Simulation summary

formula, space group, system, theory, remark, result
gas-phase oxidative addition MoCp2 + GeH4 → MoH(GeH3)Cp2, -, -, PBE0-D3(BJ)//ωB97X-D3(BJ), the same calculation in ωB97M-V missed its lab check on activation energies, "ΔH‡ (298 K, triplet path, vs. separated reactants) 33.5 kJ/mol"
"adsorbed cyclo[C(CH3)(SiH)CHCHCHCH] → adsorbed methylcyclopentadienyl + adsorbed SiH on HfSi(210), Si-terminated, axes b < c < a", -, -, rev-vdW-DF2, -, "stretched C-Si bond length in the TS geometry (bond breaking) 2.76 Å; ν_imag of the transition state (magnitude, slab frozen) 81 cm^-1; net QTAIM charge on the adsorbate in the transition state -0.73 e; ZPE correction to Ea,fwd -0.05 eV"
low-density a-InGaZnO4 (ρ = 4.75 g/cm³), -, "O atom (neighbours Ga at 1.80 Å (which has 4 O), Ga at 1.84 Å (4 O), Zn at 2.03 Å (4 O)), pristine structure from quench run 6, 1 eV line broadening, absolute energy scale set by the measured peak of ZnO", r2SCAN with half a core hole, such values missed their lab check; a learned potential made the glass, O K-edge absorption threshold (taken at a cross-section of 0.25 Mb) 532.43 eV; intensity-weighted mean energy of the O K-edge absorption (528–548 eV) 539.22 eV; location of the 1st of 2 maxima in the O K-edge absorption cross-section 536.8 eV; O K-edge absorption peak energy (2nd of 2 peaks) 538.6 eV
"amorphous multicomponent oxide with In, Ga and Zn cations in a mole ratio of 2:3:1", -, "O atom (bonded to 3 In and 1 Ga; 3.68 Å from the defect) at interstitial H (charge -1; as H on metal; nearest metals Ga at 1.9 Å, In at 1.9 Å, Ga at 3.0 Å, Ga at 3.2 Å and Ga at 3.3 Å)", r²SCAN, "such values missed their lab check; a learned potential made the glass; usually not the lowest form at this charge; the sign means little, as η is near 1", ¹⁷O QCC (C_Q) -3.41 MHz; asymmetry parameter η of the electric field gradient tensor 0.98
amorphous In-Ga-Zn oxide (In:Ga:Zn = 2:1:3), -, "O atom (bonded to 2 In and 3 Zn; to 1 In and 3 Zn without the defect; 3.71 Å from the defect) at an O vacancy holding one H (charge -1; as H on metal; the missing O was bonded to 1 Ga and 3 Zn; nearest metals Ga at 1.8 Å, Zn at 1.9 Å, Zn at 2.5 Å, Zn at 2.9 Å and Zn at 3.3 Å)", r²SCAN, "such values missed their lab check; a learned potential made the glass; it may ionize in a larger cell; metals trap two of the electrons, and in HSE06 such forms are almost never as stable as charge +1", ¹⁷O QCC (C_Q) 1.39 MHz; asymmetry parameter η of the electric field gradient tensor 0.59
Si at the coincidence interface of Ru(0001) with TiN(001), -, "substituting on the most open Ru site, one solute atom per 1.01 nm², matched at 16:11 surface cells, rotated by 4.3°, TiN strained by 3.1% and -0.2%", r²SCAN, "not checked against measurements; an idealized interface, with no sites tried inside the TiN", impurity segregation energy with respect to the substitutional position in bulk Ru (negative = attractive) -0.32 eV
(111)-oriented polar orthorhombic HfO2 (space group Pca2_1) between short-circuited (0001)-oriented ruthenium electrodes, -, "6 cation planes thick, hcp Ru strained to fit the film, abrupt single-domain model, polarization counted from cubic fluorite, with 1/2 H added for each outermost cation at its top interface, polarized toward the top interface", r2SCAN+rVV10, not checked against measurements; includes any change in the interface's reconstruction, uncorrected ΔEH vs. stoichiometric interface and H2 (0 K) -0.60 eV per H added
the aqueous cleavage of the Si-O bond of Si(OH)3-OGe(OH)3 (a cluster model of SiGe's oxide) by HF2⁻ with NH4⁺, -, "3 further explicit waters, etchant at 1 mol/L, its parts already together, associative path", ωB97M-V/SMD//B3LYP-D4, "this method missed its lab check; in ωB97M-V/SMD it lies below a neighboring minimum, so is no barrier from that side", "ΔG of TS2 vs. separated reactants (H transfer, 25 °C) 25.8 kJ/mol; G(TS3, Si-O breaking) − ΣG(isolated reactants) at 25 °C 27.1 kJ/mol"
solid Lu(phen)(acac)3, -, "molecular solid, P21/c, 4 f.u. per primitive cell, assumed isostructural with the erbium analogue", PBE0-D4//rev-vdW-DF2, the same calculation in rev-vdW-DF2 missed its lab check on differences between like compounds, static sublimation energy without vibrational contributions 179.8 kJ/mol; heat of sublimation at 298 K (approximated as static energy − 2RT) 174.9 kJ/mol; D4 term of the sublimation energy excluding zero-point and thermal effects 172.6 kJ/mol
α-cristobalite SiO2(101) surface with 4.9 single silanol groups per nm², -, "band of the O-H stretch of OH bonded to B (one mode per cell) at the reacting site after the step B-O-H* + Hf(NMe2)4 → B-O-Hf(NMe2)3* + HNMe2 (earlier: BCl3 binds at O-H and loses Cl as HCl, then H2O replaces the grafted group's Cl with OH, releasing HCl (twice)), 1.6 nm² supercell", r2SCAN+rVV10, such values missed their lab check in r2SCAN+rVV10; the product may have lower forms, vibrational frequency in the harmonic approximation 3807 cm^-1; band position with Morse anharmonic correction 3622 cm^-1; harmonic band position after H → D exchange 2771 cm^-1
Sc-terminated ScSi(010) surface with one Sc atom at 4.8 Å depth replaced by Ag, -, in the c < a < b setting, r2SCAN+rVV10 on rescaled rev-vdW-DF2 geometries, the same calculation in rev-vdW-DF2 missed its lab check on pure metals, E_f(Ag_Sc) with respect to solid Ag and Sc 2.76 eV
rhodium metal, Fm-3m, "Ru impurity on the (111) surface, hcp-site ruthenium adatoms on the 12.3 Å wide terraces of non-reconstructed vicinal (332), spaced 8.0 Å apart parallel to the close-packed B step with triangular microfacets", PBEsol, -, magnetic moment on the Ru atom 0.0 μ_B
"Hf0.5Zr0.5O2:Mg (Pca2₁, 6.25% cation-site substitution, 3.12% of O sites vacant for charge balance)", -, "(111) layer under equibiaxial strain of +2%, one Hf15Zr15Mg2O62 special quasi-random cell, domain-wall-free switching with interchange of spacer and polar sublayers", r2SCAN+rVV10, -, "mean anion displacement between the two polarization states, relative to the cations 0.451 Å; path-averaged Z* per anion -1.98 e"
trigonal tellurium, -, Mo(i) center, DD-RSH-CAM, "an unsure finite-size correction; a lower state may be missing; spin-orbit coupling matters here, and is left out; less sure for a partly filled d or f shell; a charge may not be stable; this method missed its lab check", trap depth Ec − Et (+2/+1) 0.26 eV; donor ionization energy (+1/0) 0.11 eV
Cu2O(111) (clean surface), -, "F atom (in C5HF6O2; bonded to C; one of 6 alike) of reacted hexafluoroacetylacetone (enol) (split into C5HF6O2 (on Cu) and H (on O)), 0.81 nm⁻² coverage", HSE06 ΔSCF on r2SCAN+rVV10 geometries, "not checked against measurements; another termination may be more stable; the surface is metastable, as it has a lower form; includes a rearrangement of the slab; other products may be lower; less sure, as electrons probably drifted into a level that the hole pulls down", "F 1s binding energy shift with respect to F bonded to C in Hhfac vapor, average of 6 like atoms -1.28 eV"
the aqueous cleavage of the Si-H bond of Si(OSiH3)(SiH3)2-H (a cluster model of silicon's native oxide) by NH2O⁻, -, "3 further explicit waters, etchant at 1 mol/L, associative path", PBE0-D3(BJ)/SMD//B3LYP-D4, this method missed its lab check; the change with temperature is unreliable, common logarithm of the transition-state theory (TST) rate per bond per second in 1 molar etchant at 80 °C 3.5
Cl substituting for Si at the coincidence interface of tetragonal MoSi2(110) with bcc Ta(110), -, "one solute atom per 1.06 nm², matched at 3:7 surface cells, rotated by 24.7°, Ta strained by 1.4% and -3.1%", r²SCAN, "not checked against measurements; an idealized interface, with no sites tried inside the Ta; the conductor would break within itself first", "free-surface segregation energy from a substitutional site in bulk MoSi2 (negative if bound), solute on the MoSi2 fracture surface -5.05 eV"
YAl3N4, Cm, "Sb(Y) center, alloy with ordered site occupancies, growth conditions best suited to forming the defect, μ_Sb − μ_Sb(elemental) = 0 eV, μ_Y − μ_Y(elemental) = -2.89 eV", r2SCAN with HSE06 band edges, the host itself is unstable; the chemical potentials are unsure; not checked against measurements, E_form at the VBM (q = -1) 6.20 eV; E_form at the VBM (q = -2) 10.09 eV
gaseous IrH(PF3)3, -, name: hydridotris(trifluorophosphine)iridium, binary-encounter-Bethe (BEB) theory on G0W0 levels//ωB97X-D3(BJ), not checked against measurements, Maxwellian electron-impact ionization rate coefficient at Te = 2 eV 5.4e-16 m³/s; Maxwellian electron-impact ionization rate coefficient at Te = 3 eV 3.9e-15 m³/s; Maxwellian electron-impact ionization rate coefficient at Te = 5 eV 2.5e-14 m³/s; Maxwellian electron-impact ionization rate coefficient at Te = 10 eV 1.4e-13 m³/s
HZO, Pc, "H(i)–W(Hf) pair, polar orthorhombic, Hf–Zr ordered on alternate (001) planes, defect charge +1, spin 1, roughly C1-symmetric", r2SCAN on HSE06 geometries, -, total spin population on the H atoms 0.02 electrons; total spin population on the Hf atoms 0.03 electrons; total spin population on the O atoms 0.43 electrons; total spin population on the W atoms 1.48 electrons; total spin population on the Zr atoms 0.06 electrons
4H-silicon carbide, P6_3mc, "V(Si)–B(Si) pair, ground-state configuration in each charge state", HSE06, the spin is unsure; the pair may not be bound; not checked against measurements, "formation enthalpy change ΔHf of the defect (q = -2, EF = E_VBM) at -1.5% hydrostatic volumetric strain -86 meV; formation enthalpy change ΔHf of the defect (q = -2, EF = E_VBM) at +1.5% hydrostatic volumetric strain 68 meV; E_form(ε_biax = -2%) − E_form(ε_biax = 0), (001) plane, q = -2, EF = EV -411 meV; E_form(ε_biax = +2%) − E_form(ε_biax = 0), (001) plane, q = -2, EF = EV -120 meV; change in defect formation energy at -1% strain under uniaxial stress along [100] for charge state -2, most favorable orientation, Fermi level at the VBM -204 meV; change in defect formation energy at +1% strain under uniaxial stress along [100] for charge state -2, most favorable orientation, Fermi level at the VBM -79 meV"
"amorphous multicomponent oxide with In, Ga and Zn cations in a mole ratio of 1:2:1", -, "O atom (bonded to 1 In and 2 Ga; 3.08 Å from the defect) at an O vacancy holding one H (charge -1; as H on metal; the missing O was bonded to 1 In, 1 Ga and 1 Zn; nearest metals Ga at 1.6 Å, Zn at 1.7 Å, In at 2.5 Å, Zn at 3.2 Å and Ga at 3.2 Å)", HSE06 on r2SCAN geometries, "such values missed their lab check; a learned potential made the glass; metals trap two of the electrons, and in HSE06 such forms are almost never as stable as charge +1", ¹⁷O QCC (C_Q) 6.16 MHz
amorphous In-Ga oxide (In:Ga = 2:1), -, "In atom (bonded to 6 O; to 5 O without the defect; 3.84 Å from the defect) at an O vacancy holding one H (charge -1; as H on metal; the missing O was bonded to 1 In and 2 Ga; nearest metals Ga at 1.8 Å, Ga at 2.0 Å, In at 2.4 Å, Ga at 2.8 Å and In at 3.1 Å)", LAK on r2SCAN geometries, "such values missed their lab check, which had only other elements; a learned potential made the glass; it may ionize in a larger cell; metals trap two of the electrons, and in HSE06 such forms are almost never as stable as charge +1", C_Q(¹¹⁵In) 304 MHz
Al(C2H5)3 adsorbed on Al-terminated RuAl(100) precovered with 2.5 (EtCp) per nm², -, 1.61 nm² cell, rev-vdW-DF2, -, adsorbate net charge from Bader charge analysis -0.01 e; Δφ on adsorption 0.51 eV; highest unscaled harmonic adsorbate frequency ω_max 2981 cm^-1